First-principles data

With MACE-MPA-0 (machine-learned potential), we obtain for monoclinic Co3Ni2Si10 (space group C2/m) (+2% axial strain along [010] at fixed cross-section) a ΔE vs. the undeformed cell of 4.628 meV per atom and a σ_uniaxial (tensile > 0) of 5.484 GPa.
Calculations on orthorhombic lanthanum scandium oxide (+2% (001) biaxial strain, out-of-plane dimension fixed) with PET-OMat-S (machine-learned potential) yield a ΔE vs. the undeformed cell of 10.93 meV per atom and a mean in-plane stress σ_∥ (positive = tensile) of 6.162 GPa.
Calculations on orthorhombic Hf3SiO8 (space group Immm) (uniaxially strained by -0.8% along [010]) with GGA-PBEsol yield a ΔE vs. the undeformed cell of 1.079 meV per atom and a σ_uniaxial (tensile > 0) of -3.654 GPa.
With SevenNet-0 (machine-learned potential), we obtain for hexagonal titanium diboride (sheared by +1.12% between the [0001] and [1-100] axes) a ΔE vs. the undeformed cell of 0.507 meV per atom and a σ_shear of 1.688 GPa.
With rigid-ion Morse (force field), we obtain for polar orthorhombic zirconium(IV) oxide ((001) plane strained biaxially by -2%) a ΔE vs. the undeformed cell of 18.40 meV per atom and a mean in-plane stress σ_∥ (positive = tensile) of -13.28 GPa.
With r2SCAN+D4, we obtain for PbFCl-type bismuth(III) oxybromide (uniaxially strained by +1.5% along [100]) a ΔE vs. the undeformed cell of 1.332 meV per atom and a σ_uniaxial (tensile > 0) of 1.364 GPa.
Calculations on orthorhombic ordered CdS0.25Se0.5Te0.25 (space group Pmm2) (uniaxially strained by -2% along [010]) with Stillinger-Weber (force field) yield a ΔE vs. the undeformed cell of 2.522 meV per atom and a σ_uniaxial (tensile > 0) of -1.423 GPa.
With GGA-PBEsol, we obtain for trigonal Hf2NbN3 (space group P-3m1) (uniaxially strained by +3% along [0001]) (remark: doubtful) a ΔE vs. the undeformed cell of 10.05 meV per atom.